Simulation summary

- Y6Pd2C [P21/c]: hybrid DFT (HSE06) magnetic moment 0.00 μB/atom
- Ba2InGaO5 [Imma]: DFT (r2SCAN) magnetic moment 0.00 μB/atom
- K6MgO4 [P6_3mc]: r2SCAN+rVV10 magnetic moment 0.00 μB/atom
- Na7Sr8Mn8AgH48 [Cm]: DFT (r2SCAN) (remark: the magnetic order is undecided) magnetic moment 0.22 μB/atom
- AgHg2InS4 [Cm]: DFT (r2SCAN) magnetic moment 0.00 μB/atom
- TaReSi [Pnma]: r2SCAN+rVV10 magnetic moment 0.00 μB/atom
- Rb3(CO3)2 [Pnnm]: DFT (r2SCAN) (remark: the magnetic order is undecided) magnetic moment 0.09 μB/atom
- Ti19O30 [P1]: DFT (r2SCAN) (remark: the magnetic order is undecided) magnetic moment 0.02 μB/atom